Relaxed structures from a DFT study of interstitial B near the interface of Si4O5N2 on Si(001)

They can include metastable forms and reference structures, such as a clean host or a free molecule. Learned potentials proposed many of the starting structures, and made any amorphous part.

A periodic cell (BH6N22O54Si154, charge +1), relaxed in r2SCAN:
237
Lattice="11.5491 0 0 0 11.5491 0 -0.5436 -0.5228 28.8671" pbc="T T T"
O 10.922 7.297 0.146
O 3.32 11.27 0.319
O 0.411 11.354 0.292
B 4.481 5.249 0.423
Si 4.307 7.708 0.406
Si 10.314 11.419 0.499
Si 9.365 3.843 0.553
Si 4.97 11.171 0.591
Si 2.215 3.692 0.73
Si 5.403 3.165 0.911
Si 9.49 7.469 0.999
Si 2.111 7.732 1.048
Si 1.861 11.374 1.108
O 5.485 7.863 1.538
Si 9.568 1.784 1.803
Si 9.568 9.58 1.966
Si 1.757 5.624 2.065
Si 5.552 9.442 2.143
Si 5.489 1.305 2.171
Si 1.873 1.859 2.205
Si 5.473 5.121 2.179
Si 9.387 5.522 2.201
Si 1.772 9.509 2.455
Si 7.599 1.674 3.265
Si 7.59 9.55 3.337
Si 11.368 1.863 3.394
Si 7.428 5.572 3.434
Si 11.371 5.563 3.461
Si 3.696 1.68 3.644
Si 3.603 5.461 3.561
Si 11.302 9.475 3.566
Si 3.739 9.471 3.676
Si 7.491 3.606 4.738
Si 7.505 7.567 4.722
Si 11.354 -0.086 4.802
Si 11.347 7.498 4.836
Si 7.557 11.402 4.779
Si 11.372 3.684 4.868
Si 3.708 7.454 4.872
Si 3.662 3.614 4.971
Si 3.664 11.358 5.012
Si 5.638 3.644 6.224
Si 9.405 3.666 6.17
Si 1.739 7.493 6.189
Si 5.641 7.52 6.193
Si 9.406 7.505 6.161
Si 1.685 11.387 6.233
Si 5.657 11.393 6.215
Si 9.45 11.414 6.18
Si 1.716 3.631 6.274
Si 1.712 9.439 7.534
Si 9.44 9.459 7.517
Si 1.718 1.72 7.622
Si 5.621 1.733 7.593
Si 9.431 1.756 7.572
Si 1.74 5.594 7.59
Si 5.645 5.596 7.565
Si 9.414 5.596 7.552
Si 5.614 9.454 7.554
Si 3.676 1.726 8.926
Si 3.693 5.608 8.926
Si 11.349 5.603 8.937
Si 3.647 9.472 8.876
Si 7.533 9.469 8.916
Si 11.357 9.456 8.905
Si 7.524 1.736 8.954
Si 11.35 1.73 8.957
Si 7.53 5.606 8.961
Si 7.516 -0.181 10.329
Si -0.179 3.658 10.291
Si 3.681 3.652 10.266
Si 7.515 3.659 10.286
Si -0.179 7.562 10.28
Si 3.657 7.575 10.262
Si 7.528 7.564 10.288
Si -0.182 11.354 10.322
Si 3.656 11.358 10.291
Si 1.765 3.636 11.638
Si 9.434 3.621 11.621
Si 5.592 3.668 11.638
Si 5.579 7.645 11.618
Si 9.458 7.591 11.639
Si 1.759 -0.189 11.694
Si 5.559 -0.177 11.672
Si 9.449 -0.177 11.692
Si 1.743 7.543 11.662
Si 9.477 5.594 12.846
Si 5.532 5.68 12.854
Si 5.559 1.744 13.026
Si 1.749 5.568 12.965
Si 1.742 1.739 13.067
Si 9.439 1.742 13.064
Si 1.8 9.448 13.089
Si 5.611 9.51 13.121
Si 9.442 9.479 13.089
Si 7.512 5.761 14.048
Si -0.219 5.425 14.255
Si 3.688 5.661 14.313
Si 7.475 1.714 14.391
Si 3.67 1.802 14.445
Si -0.155 9.412 14.409
Si -0.188 1.699 14.45
Si 3.71 9.453 14.539
Si 7.549 9.619 14.528
Si 7.322 3.848 15.297
Si -0.129 7.353 15.531
Si 7.521 7.539 15.593
Si -0.183 -0.243 15.822
Si 3.738 -0.105 15.832
Si -0.271 3.604 15.847
Si 3.606 3.799 15.755
Si 3.728 7.464 15.876
Si 7.617 -0.016 16.075
Si 9.059 3.854 16.762
Si 5.616 4.44 16.811
Si 9.48 7.082 16.776
Si 1.68 6.873 16.933
Si 1.75 0.18 17.035
H 1.73 1.679 17.035
Si 5.772 6.793 16.954
Si 1.697 4.367 17.073
Si 5.578 -0.036 17.339
N 9.276 5.428 17.416
Si 9.681 -0.032 17.487
O 8.295 2.763 17.802
O 1.369 7.844 18.229
O 5.353 10.115 18.234
O 6.03 3.956 18.361
N 9.763 7.637 18.416
O 10.24 1.132 18.537
N 5.649 1.343 18.468
O 6.27 6.982 18.513
O 9.473 10.243 18.473
Si 6.895 2.606 18.634
O 1.98 3.71 18.561
Si 9.689 6.009 18.948
Si 1.843 -0.044 19.37
Si 9.382 8.94 19.426
O 11.121 5.44 19.456
O 3.406 8.672 19.582
Si 4.419 9.944 19.577
N 3.555 -0.097 19.653
Si 1.797 8.38 19.687
Si 4.536 1.325 19.831
Si 7.126 7.072 19.888
Si 10.861 1.334 20.044
N 1.04 1.493 19.966
Si 1.917 3.045 20.043
N 7.792 8.675 20.019
N 1.172 9.996 20.042
O 7.395 2.341 20.143
N 8.472 5.931 20.127
N 3.477 2.54 20.596
O 1.343 7.108 20.681
O 7.543 -0.283 20.817
Si 0.436 5.707 20.809
O 10.366 9.029 20.77
O 5.406 9.709 20.837
O 10.582 0 20.905
O 10.149 2.511 20.916
H 6.141 6.845 20.947
O 1.32 4.306 20.981
Si 7.013 9.758 21.074
Si -0.111 10.207 21.168
Si 7.044 1.201 21.265
N 5.362 1.184 21.395
Si 9.007 5.651 21.726
N 10.741 5.877 22.023
H 2.901 0.558 22.138
Si 3.871 1.655 22.109
O 8.615 4.17 22.24
Si 9.254 2.689 22.281
O 8.009 1.657 22.483
O 8.113 6.699 22.581
O 7.329 9.289 22.61
O 0.561 10.425 22.643
Si 7.244 7.835 23.314
O 5.659 7.43 23.357
O 10.171 2.504 23.595
O 3.907 2.122 23.687
H 1.409 4.998 23.67
Si 10.95 6.213 23.697
O 10.728 7.803 24.005
Si 1.002 10.929 24.139
N 0.873 5.577 24.305
O 3.227 8.087 24.289
O 2.495 0.002 24.406
H 7.048 4.451 24.354
O 9.679 5.566 24.495
O 0.037 0.576 24.615
Si 4.717 7.553 24.662
Si 3.585 1.084 24.937
N 7.839 7.782 24.927
Si 10.504 1.711 24.954
N 0.856 9.493 25.059
N 7.125 5 25.2
Si 8.404 6.129 25.322
Si 10.883 8.782 25.291
O 4.949 0.327 25.375
O 4.627 6.09 25.401
O 9.792 9.958 25.425
Si 2.195 8.553 25.476
O 9.232 0.98 25.645
N 5.382 8.701 25.765
Si 1.38 5.634 25.949
O -0.467 2.791 26.006
Si 7.064 8.881 26.02
N 7.294 10.601 26.006
Si 5.761 5.227 26.197
Si 8.92 11.059 26.244
O 3.114 1.955 26.253
O 2.497 4.488 26.281
O 1.879 7.151 26.255
O 2.952 9.593 26.448
Si 5.977 0.001 26.605
O 10.887 7.915 26.658
N 5.144 3.733 26.815
Si 3.452 3.381 26.956
N 0.049 5.296 27.003
N 8.868 6.186 26.956
Si 4.414 9.309 27.024
O 6.577 1.373 27.218
Si -0.286 3.643 27.352
Si 10.468 6.533 27.405
O 6.282 6.079 27.497
O 7.438 8.429 27.545
N 5.094 10.673 27.823
O 9.232 11.015 27.84
Si 6.172 2.792 27.891
Si 7.638 6.854 27.962
O 4.2 8.207 28.147
O 0.943 2.936 28.156
O 7.539 3.49 28.402
O 10.055 3.546 28.399
O 3.77 5.744 28.457
H 1.05 7.416 28.555
N 3.351 3.366 28.851

A periodic cell (BH6N22O54Si154, charge +1), relaxed in r2SCAN:
237
Lattice="11.5491 0 0 0 11.5491 0 -0.5436 -0.5228 28.8671" pbc="T T T"
O 10.964 7.23 0.163
O 0.397 11.312 0.315
O 3.308 11.277 0.336
Si 2.276 3.552 0.389
Si 10.301 11.404 0.486
Si 9.361 3.811 0.567
O 5.203 6.001 0.57
Si 4.625 7.51 0.607
Si 4.959 11.229 0.605
Si 5.265 3.245 0.764
Si 2.307 7.484 0.792
B 1.982 5.466 0.991
Si 9.506 7.433 0.977
Si 1.848 11.309 1.122
Si 9.561 1.774 1.813
O 5.502 8.044 1.867
Si 9.547 9.564 1.944
Si 5.435 5.2 2.014
Si 5.501 1.445 2.116
Si 1.846 1.896 2.13
Si 9.284 5.521 2.217
Si 5.526 9.649 2.28
Si 1.811 9.291 2.35
Si 1.524 5.692 2.794
Si 7.582 1.717 3.263
Si 11.374 1.902 3.374
Si 7.318 5.614 3.445
Si 7.607 9.645 3.381
Si 11.329 9.464 3.505
Si 3.681 1.764 3.572
Si 3.711 5.643 3.623
Si 3.669 9.579 3.718
Si 11.028 5.658 3.778
Si 7.473 3.645 4.742
Si 7.463 7.631 4.729
Si 7.572 -0.068 4.813
Si 11.369 -0.067 4.76
Si 3.673 3.681 4.938
Si 3.611 -0.064 5.008
Si 11.329 3.657 4.951
Si 3.697 7.602 4.962
Si 11.247 7.646 4.99
Si 1.658 -0.091 6.246
Si 5.63 -0.108 6.198
Si 9.469 -0.088 6.183
Si 5.629 3.685 6.233
Si 9.353 3.69 6.222
Si 1.707 7.566 6.242
Si 5.641 7.591 6.246
Si 1.729 3.703 6.274
Si 9.303 7.602 6.253
Si 1.706 1.787 7.63
Si 5.599 1.769 7.596
Si 9.422 1.782 7.605
Si 1.726 5.648 7.611
Si 5.632 5.638 7.576
Si 9.389 5.643 7.577
Si 1.691 9.518 7.564
Si 5.596 9.53 7.58
Si 9.394 9.548 7.576
Si 3.663 1.764 8.936
Si 3.684 5.648 8.938
Si 3.63 9.523 8.895
Si 11.335 9.513 8.928
Si 7.501 1.764 8.966
Si 11.345 1.791 8.975
Si 7.509 5.64 8.981
Si 11.332 5.646 8.95
Si 7.498 9.543 8.961
Si -0.19 -0.141 10.338
Si 3.644 -0.147 10.308
Si -0.189 3.707 10.311
Si 3.672 3.689 10.275
Si 7.502 3.689 10.296
Si -0.188 7.607 10.286
Si 3.647 7.615 10.267
Si 7.511 7.606 10.294
Si 7.49 -0.128 10.372
Si 1.759 3.67 11.648
Si 5.581 3.697 11.648
Si 9.422 3.655 11.631
Si 9.447 7.623 11.636
Si 5.567 7.677 11.623
Si 1.75 -0.155 11.706
Si 5.537 -0.14 11.7
Si 9.44 -0.135 11.705
Si 1.735 7.573 11.664
Si 9.468 5.629 12.848
Si 5.524 5.712 12.858
Si 5.546 1.778 13.043
Si 1.747 5.601 12.97
Si 1.738 1.77 13.075
Si 9.435 1.778 13.073
Si 1.796 9.472 13.088
Si 5.601 9.533 13.129
Si 9.437 9.505 13.083
Si 7.504 5.791 14.048
Si -0.223 5.448 14.251
Si 3.684 5.686 14.32
Si 7.472 1.737 14.393
Si -0.16 9.426 14.399
Si -0.19 1.718 14.451
Si 3.661 1.824 14.458
Si 3.701 9.464 14.54
Si 7.548 9.632 14.522
Si 7.322 3.874 15.288
Si -0.13 7.373 15.527
Si 7.522 7.559 15.602
Si -0.185 -0.236 15.807
Si 3.729 -0.098 15.824
Si -0.266 3.624 15.836
Si 3.605 3.821 15.758
Si 3.727 7.482 15.888
Si 7.624 -0.012 16.054
Si 9.069 3.868 16.74
Si 5.62 4.453 16.807
Si 9.486 7.093 16.777
Si 1.675 6.893 16.936
Si 1.741 0.17 17.031
H 1.721 1.668 17.045
Si 5.776 6.804 16.961
Si 1.696 4.386 17.067
Si 5.588 -0.049 17.301
N 9.293 5.435 17.405
Si 9.683 -0.047 17.471
O 8.312 2.759 17.761
O 1.358 7.863 18.232
O 5.382 10.104 18.204
O 6.05 3.954 18.348
N 5.66 1.345 18.402
N 9.787 7.634 18.414
O 10.257 1.114 18.511
O 1.98 3.709 18.542
O 6.284 6.965 18.517
O 9.47 10.231 18.459
Si 6.912 2.596 18.591
Si 9.72 6.003 18.94
Si 1.853 -0.062 19.364
O 11.157 5.438 19.441
Si 9.393 8.933 19.422
Si 4.441 9.93 19.545
N 3.572 -0.112 19.594
O 3.424 8.662 19.55
Si 1.816 8.375 19.691
Si 4.553 1.313 19.761
N 1.058 1.482 19.945
Si 7.152 7.042 19.889
Si 10.879 1.322 20.014
Si 1.936 3.031 20.018
N 7.808 8.646 20.014
O 7.421 2.303 20.089
N 8.506 5.907 20.118
N 1.2 9.989 20.077
N 3.502 2.518 20.543
O 1.378 7.093 20.674
O 7.576 -0.32 20.793
O 10.149 2.511 20.846
Si 0.47 5.692 20.8
O 10.376 9.028 20.765
O 5.421 9.691 20.81
O 10.609 0 20.897
H 6.168 6.806 20.946
O 1.347 4.286 20.966
Si 7.027 9.73 21.064
Si 7.062 1.168 21.211
Si -0.104 10.2 21.185
N 5.383 1.136 21.308
Si 9.044 5.629 21.72
Si 3.899 1.595 22.034
N 10.779 5.857 22.014
H 2.902 0.521 22.058
Si 9.269 2.654 22.224
O 8.654 4.144 22.229
O 8.007 1.644 22.433
O 8.143 6.683 22.557
O 7.341 9.263 22.601
O 0.509 10.386 22.69
Si 7.268 7.805 23.305
O 5.681 7.412 23.351
O 10.224 2.376 23.489
O 4.007 2.015 23.605
H 1.322 4.715 23.689
Si 11.009 6.137 23.698
O 10.854 7.717 24.077
Si 1.025 10.888 24.168
O 2.552 -0.104 24.329
H 7.145 4.362 24.297
N 0.908 5.423 24.282
O 3.265 8.08 24.319
O 9.704 5.51 24.448
O 0.109 0.566 24.693
Si 4.744 7.498 24.664
Si 3.631 0.999 24.853
Si 10.477 1.645 24.9
N 7.877 7.731 24.91
N 7.166 4.943 25.124
N 0.914 9.473 25.128
Si 8.44 6.07 25.289
Si 10.949 8.729 25.345
O 4.954 0.233 25.392
O 4.648 6.012 25.351
O 9.824 9.88 25.443
O 9.198 0.875 25.526
Si 2.232 8.482 25.523
N 5.414 8.602 25.804
O 10.829 2.825 25.935
Si 1.407 5.514 25.93
O 3.077 1.935 26.042
Si 7.096 8.806 26.02
N 7.3 10.522 26.02
Si 5.795 5.13 26.117
O 1.849 7.048 26.186
Si 8.924 10.992 26.219
O 2.557 4.455 26.357
Si 5.963 -0.103 26.631
N 5.187 3.643 26.729
O 10.927 7.89 26.73
O 2.989 9.335 26.661
Si 3.498 3.249 26.909
N 8.922 6.121 26.925
N 0.061 5.221 26.985
Si 4.495 9.088 27.15
O 6.531 1.27 27.283
Si -0.367 3.58 27.3
O 6.344 5.999 27.392
Si 10.51 6.473 27.409
O 7.494 8.353 27.539
O 9.253 11.034 27.818
O 0.818 2.69 27.95
Si 6.177 2.749 27.876
Si 7.674 6.766 27.916
N 5.116 10.532 27.867
O 4.472 7.881 28.213
O 7.572 3.414 28.373
H 1.232 7.515 28.404
O 10.08 3.598 28.476
N 3.308 2.857 28.603

A periodic cell (BH6N22O54Si154, charge +2, net moment 1 μB), relaxed in r2SCAN:
237
Lattice="11.5491 0 0 0 11.5491 0 -0.5436 -0.5228 28.8671" pbc="T T T"
O 10.935 7.267 0.135
B 3.63 5.28 0.157
O 3.312 11.313 0.32
O 0.408 11.366 0.283
Si 9.332 3.816 0.546
Si 10.308 11.416 0.484
O 4.743 5.999 0.577
Si 4.418 7.689 0.63
Si 4.958 11.221 0.608
Si 2.124 3.563 0.686
Si 5.331 3.304 0.869
Si 9.498 7.45 0.983
Si 2.145 7.728 0.995
Si 1.849 11.371 1.1
Si 9.564 1.778 1.799
O 5.539 7.982 1.766
Si 9.571 9.577 1.944
Si 1.827 5.609 1.995
Si 5.485 1.434 2.135
Si 5.537 5.212 2.214
Si 9.417 5.509 2.189
Si 1.849 1.828 2.256
Si 5.558 9.592 2.271
Si 1.787 9.501 2.439
Si 7.598 1.715 3.259
Si 11.342 1.868 3.41
Si 11.408 5.565 3.439
Si 7.635 9.63 3.373
Si 7.494 5.627 3.467
Si 11.309 9.483 3.545
Si 3.711 1.73 3.645
Si 3.643 5.563 3.556
Si 3.711 9.549 3.73
Si 7.497 3.631 4.743
Si 7.519 7.63 4.737
Si 7.576 -0.081 4.807
Si 11.36 -0.081 4.802
Si 11.368 7.512 4.819
Si 3.693 3.675 4.948
Si 11.392 3.705 4.863
Si 3.705 7.525 4.905
Si 3.656 11.434 5.047
Si 9.468 -0.096 6.196
Si 5.649 3.679 6.231
Si 9.422 3.709 6.17
Si 1.736 7.532 6.205
Si 9.426 7.534 6.159
Si 5.653 7.556 6.205
Si 5.665 11.428 6.226
Si 1.739 3.679 6.262
Si 1.677 11.433 6.253
Si 1.714 9.479 7.544
Si 9.453 9.49 7.518
Si 1.73 1.771 7.623
Si 5.63 1.767 7.601
Si 9.45 1.798 7.578
Si 1.747 5.628 7.595
Si 5.655 5.629 7.571
Si 9.423 5.631 7.556
Si 5.622 9.487 7.563
Si 3.684 1.754 8.93
Si 3.701 5.634 8.93
Si 11.357 5.631 8.941
Si 3.652 9.498 8.88
Si 7.544 9.493 8.918
Si 11.363 9.49 8.913
Si 7.537 1.767 8.954
Si 11.365 1.777 8.963
Si 7.539 5.633 8.965
Si -0.173 -0.159 10.322
Si 3.662 -0.166 10.292
Si 7.527 -0.155 10.327
Si -0.173 3.693 10.303
Si 3.687 3.678 10.27
Si 7.522 3.685 10.289
Si -0.173 7.591 10.281
Si 3.663 7.599 10.264
Si 7.535 7.588 10.29
Si 9.438 3.644 11.627
Si 1.772 3.658 11.643
Si 5.598 3.688 11.64
Si 9.464 7.61 11.639
Si 5.585 7.664 11.619
Si 1.766 -0.167 11.694
Si 5.567 -0.158 11.668
Si 9.457 -0.152 11.691
Si 1.749 7.562 11.662
Si 9.48 5.615 12.848
Si 5.536 5.698 12.855
Si 5.563 1.76 13.024
Si 1.753 5.588 12.968
Si 1.747 1.757 13.068
Si 9.443 1.762 13.066
Si 1.805 9.466 13.085
Si 5.615 9.528 13.118
Si 9.448 9.498 13.084
Si 7.514 5.776 14.049
Si -0.215 5.435 14.255
Si 3.691 5.675 14.313
Si -0.184 1.709 14.45
Si 7.478 1.724 14.388
Si 3.674 1.814 14.445
Si -0.151 9.422 14.403
Si 3.713 9.464 14.534
Si 7.553 9.631 14.523
Si 7.321 3.857 15.291
Si -0.129 7.364 15.527
Si 7.52 7.553 15.592
Si -0.184 -0.238 15.816
Si 3.737 -0.097 15.826
Si -0.268 3.612 15.845
Si 3.608 3.81 15.752
Si 3.727 7.476 15.874
Si 7.617 -0.01 16.068
Si 9.059 3.854 16.754
Si 5.618 4.446 16.807
Si 9.479 7.087 16.769
Si 5.769 6.8 16.947
Si 1.679 6.879 16.929
Si 1.748 0.179 17.03
H 1.728 1.678 17.038
Si 1.7 4.372 17.072
Si 5.577 -0.038 17.329
N 9.274 5.43 17.401
Si 9.677 -0.04 17.479
O 8.297 2.763 17.795
O 1.361 7.848 18.225
O 5.356 10.113 18.224
O 6.033 3.957 18.355
N 9.762 7.632 18.411
O 10.241 1.117 18.532
N 5.647 1.343 18.454
O 6.259 6.981 18.509
O 9.461 10.236 18.464
Si 6.895 2.604 18.624
O 1.986 3.71 18.557
Si 9.688 6.003 18.935
Si 1.841 -0.053 19.365
O 11.121 5.431 19.44
Si 9.375 8.933 19.418
N 3.554 -0.104 19.639
O 3.405 8.665 19.57
Si 4.418 9.936 19.565
Si 1.797 8.374 19.683
Si 4.535 1.318 19.815
Si 7.12 7.06 19.879
Si 10.863 1.322 20.035
N 1.041 1.487 19.957
Si 1.917 3.038 20.035
N 7.788 8.659 20.016
N 1.174 9.99 20.049
O 7.391 2.328 20.133
N 8.466 5.915 20.111
N 3.476 2.527 20.594
O 1.341 7.1 20.673
O 7.546 -0.302 20.813
Si 0.435 5.698 20.792
O 10.357 9.022 20.762
O 5.401 9.698 20.829
O 10.597 -0.002 20.919
O 10.139 2.504 20.888
H 6.141 6.828 20.942
O 1.315 4.297 20.976
Si 7.007 9.742 21.067
Si -0.117 10.19 21.167
Si 7.039 1.183 21.251
N 5.358 1.16 21.379
Si 8.999 5.63 21.706
N 10.731 5.865 22.001
H 2.882 0.536 22.121
Si 3.867 1.621 22.091
O 8.616 4.151 22.235
Si 9.248 2.667 22.253
O 7.999 1.642 22.471
O 8.105 6.67 22.575
O 7.316 9.266 22.607
O 0.533 10.355 22.663
Si 7.237 7.81 23.301
O 5.651 7.404 23.362
O 10.183 2.448 23.552
H 1.345 4.875 23.638
O 3.924 2.046 23.686
Si 10.945 6.181 23.671
O 10.759 7.766 24.016
Si 0.999 10.868 24.143
H 7.04 4.441 24.304
N 0.857 5.502 24.265
O 3.225 8.077 24.326
O 2.51 -0.098 24.391
O 9.678 5.536 24.478
O 0.056 0.535 24.624
Si 4.711 7.517 24.665
Si 3.588 0.991 24.91
Si 10.49 1.656 24.913
N 7.841 7.746 24.915
N 0.871 9.46 25.111
N 7.122 4.959 25.17
Si 8.402 6.092 25.299
Si 10.893 8.744 25.303
O 4.928 0.234 25.404
O 4.613 6.046 25.398
O 9.79 9.912 25.431
Si 2.191 8.49 25.527
O 9.209 0.928 25.595
N 5.383 8.631 25.795
Si 1.342 5.559 25.904
O 11.027 2.755 25.968
Si 7.068 8.826 26.02
N 7.285 10.546 26.028
O 3.083 1.871 26.213
O 2.481 4.431 26.249
Si 5.761 5.177 26.163
O 1.843 7.061 26.231
Si 8.911 11.02 26.229
Si 5.941 -0.102 26.637
O 2.95 9.387 26.634
O 10.88 7.876 26.67
N 5.114 3.684 26.769
Si 3.438 3.301 26.862
N 8.862 6.132 26.941
N 0.028 5.238 26.982
Si 4.448 9.111 27.127
O 6.466 1.288 27.295
Si -0.361 3.598 27.314
Si 10.46 6.487 27.392
O 6.282 5.981 27.495
O 7.431 8.36 27.545
O 9.23 11.018 27.827
Si 6.121 2.759 27.881
Si 7.633 6.784 27.949
N 5.1 10.527 27.87
O 0.814 2.833 28.148
O 4.362 7.869 28.161
O 7.49 3.428 28.411
O 9.977 3.556 28.356
H 1.13 7.444 28.492
N 3.236 3.304 28.765

A periodic cell (BH6N22O54Si154, charge +2, net moment 1 μB), relaxed in r2SCAN:
237
Lattice="11.5491 0 0 0 11.5491 0 -0.5436 -0.5228 28.8671" pbc="T T T"
B 1.656 5.634 0.122
O 10.89 7.399 0.244
Si 2.312 3.656 0.331
O 3.292 11.331 0.318
O 0.359 11.368 0.331
O 5.183 6.004 0.531
Si 10.266 11.446 0.531
Si 9.301 3.817 0.613
Si 4.647 7.525 0.578
Si 4.942 11.253 0.597
Si 2.341 7.58 0.715
Si 5.273 3.23 0.768
Si 9.402 7.494 1.043
Si 1.83 11.397 1.105
O 5.539 8.056 1.828
Si 9.513 1.794 1.862
Si 5.352 5.203 1.989
Si 9.476 9.621 1.99
Si 5.483 1.442 2.135
Si 1.834 1.999 2.122
Si 1.315 5.686 2.087
Si 9.218 5.546 2.235
Si 1.764 9.366 2.329
Si 5.487 9.654 2.268
Si 7.544 1.724 3.296
Si 11.361 1.936 3.373
Si 3.435 5.592 3.351
Si 7.232 5.615 3.424
Si 7.543 9.675 3.409
Si 11.293 9.488 3.502
Si 3.647 1.768 3.567
Si 11.104 5.681 3.604
Si 3.621 9.553 3.695
Si 7.425 3.668 4.74
Si 7.405 7.627 4.709
Si 7.527 -0.053 4.844
Si 11.345 -0.044 4.751
Si 3.597 3.737 4.847
Si 3.59 7.504 4.826
Si 11.303 3.729 4.888
Si 11.23 7.618 4.915
Si 3.573 -0.08 4.984
Si 1.629 -0.087 6.236
Si 5.575 -0.101 6.196
Si 9.444 -0.075 6.176
Si 1.688 3.72 6.229
Si 5.546 3.716 6.179
Si 9.336 3.721 6.177
Si 1.665 7.56 6.194
Si 5.535 7.561 6.16
Si 9.28 7.59 6.191
Si 5.584 5.647 7.544
Si 9.362 5.655 7.548
Si 1.663 9.506 7.533
Si 5.536 9.501 7.526
Si 9.374 9.533 7.532
Si 1.677 1.807 7.599
Si 5.542 1.8 7.561
Si 9.399 1.812 7.572
Si 1.692 5.653 7.581
Si 3.623 1.778 8.92
Si 7.463 1.783 8.919
Si 11.317 1.801 8.949
Si 3.646 5.656 8.916
Si 7.472 5.651 8.942
Si 11.303 5.653 8.925
Si 3.596 9.522 8.875
Si 7.457 9.528 8.901
Si 11.306 9.509 8.898
Si 3.62 -0.142 10.285
Si 7.462 -0.128 10.31
Si 11.338 -0.14 10.303
Si 3.645 3.701 10.26
Si 7.477 3.701 10.263
Si 11.34 3.715 10.288
Si 3.624 7.617 10.251
Si 7.488 7.609 10.261
Si 11.342 7.607 10.264
Si 1.734 3.679 11.638
Si 5.562 3.703 11.628
Si 9.398 3.659 11.605
Si 9.423 7.626 11.61
Si 5.551 7.68 11.605
Si 1.724 -0.152 11.687
Si 5.524 -0.138 11.671
Si 9.411 -0.137 11.66
Si 1.713 7.581 11.651
Si 9.458 5.633 12.825
Si 5.511 5.715 12.842
Si 5.539 1.782 13.021
Si 9.421 1.772 13.039
Si 1.739 5.612 12.957
Si 1.728 1.771 13.055
Si 1.785 9.477 13.076
Si 5.592 9.537 13.108
Si 9.424 9.51 13.054
Si 7.498 5.792 14.042
Si -0.236 5.459 14.242
Si 3.676 5.692 14.318
Si -0.206 1.716 14.433
Si 7.469 1.735 14.382
Si 3.653 1.823 14.445
Si -0.179 9.433 14.388
Si 3.695 9.467 14.529
Si 7.543 9.628 14.508
Si 7.32 3.873 15.279
Si -0.125 7.38 15.524
Si 7.526 7.557 15.596
Si 3.609 3.819 15.746
Si -0.185 -0.231 15.8
Si 3.729 -0.098 15.818
Si -0.259 3.628 15.811
Si 3.734 7.487 15.889
Si 7.627 -0.017 16.041
Si 9.076 3.869 16.741
Si 5.626 4.449 16.81
Si 9.494 7.087 16.788
Si 1.679 6.898 16.945
Si 1.742 0.16 17.035
H 1.713 1.659 17.049
Si 5.789 6.803 16.972
Si 1.701 4.384 17.065
Si 5.595 -0.057 17.296
N 9.316 5.428 17.417
Si 9.691 -0.047 17.481
O 8.322 2.754 17.75
O 5.393 10.095 18.198
O 6.064 3.943 18.344
O 1.364 7.851 18.252
N 5.676 1.336 18.395
N 9.8 7.63 18.421
O 10.262 1.114 18.522
O 1.979 3.701 18.535
O 6.321 6.949 18.522
O 9.484 10.227 18.463
Si 6.926 2.585 18.59
Si 9.745 6.002 18.958
Si 1.867 -0.072 19.376
Si 9.409 8.931 19.433
O 11.175 5.447 19.479
O 3.439 8.654 19.55
Si 4.458 9.922 19.544
N 3.588 -0.12 19.588
Si 1.833 8.366 19.71
Si 4.57 1.305 19.756
N 1.074 1.474 19.947
Si 7.177 7.033 19.904
Si 10.896 1.317 20.024
Si 1.953 3.024 20.015
N 7.826 8.64 20.026
O 7.448 2.288 20.082
N 8.539 5.905 20.141
N 1.222 9.982 20.105
N 3.521 2.511 20.531
O 1.403 7.088 20.701
O 7.597 -0.33 20.809
Si 0.502 5.682 20.835
O 10.393 9.023 20.775
O 5.438 9.686 20.809
O 10.624 -0.007 20.903
O 10.176 2.505 20.87
O 1.373 4.274 20.97
H 6.187 6.794 20.955
Si 7.041 9.722 21.077
Si 7.084 1.161 21.215
Si -0.09 10.196 21.206
N 5.403 1.133 21.301
Si 9.08 5.624 21.746
Si 3.918 1.594 22.026
H 2.917 0.523 22.052
N 10.826 5.832 22.076
Si 9.292 2.648 22.243
O 8.681 4.14 22.249
O 8.029 1.64 22.439
O 8.175 6.683 22.569
O 7.35 9.252 22.615
O 0.497 10.396 22.724
Si 7.289 7.793 23.318
O 5.704 7.391 23.369
O 10.243 2.384 23.521
O 4.03 2.007 23.596
Si 11.005 6.146 23.764
H 0.977 4.469 24.127
O 10.871 7.736 24.082
Si 1.042 10.896 24.194
O 2.577 -0.119 24.326
H 7.182 4.362 24.322
O 3.271 8.059 24.348
N 0.814 5.389 24.526
O 9.691 5.513 24.477
O 0.156 0.598 24.738
Si 4.763 7.492 24.678
Si 3.655 0.99 24.841
Si 10.523 1.681 24.939
N 7.906 7.727 24.927
N 7.181 4.944 25.149
N 0.932 9.472 25.159
Si 8.446 6.071 25.333
O 4.98 0.237 25.391
O 4.655 6.011 25.373
Si 10.972 8.725 25.368
O 9.857 9.875 25.529
O 9.271 0.905 25.608
Si 2.262 8.495 25.557
N 5.442 8.618 25.794
O 10.877 2.937 25.931
O 3.087 1.93 26.02
Si 7.123 8.82 26.016
N 7.329 10.538 26.013
Si 5.804 5.124 26.128
Si 1.465 5.538 26.105
O 1.909 7.066 26.281
Si 8.944 11.01 26.265
O 2.578 4.427 26.403
Si 5.989 -0.091 26.631
N 5.207 3.631 26.727
O 10.989 7.795 26.703
O 3.025 9.375 26.663
Si 3.536 3.212 26.912
N 8.957 6.091 26.977
Si 4.531 9.109 27.146
O 6.569 1.278 27.275
Si -0.363 3.474 27.407
O 6.36 6.005 27.389
N 0.24 5.206 27.491
Si 10.494 6.51 27.544
O 7.533 8.355 27.527
O 9.205 -0.496 27.868
Si 6.185 2.742 27.883
Si 7.671 6.774 27.94
N 5.14 10.55 27.873
O 0.813 2.546 27.981
O 4.51 7.882 28.179
O 7.551 3.451 28.385
O 10.033 3.465 28.497
H 1.219 7.817 28.452
N 3.331 2.811 28.588
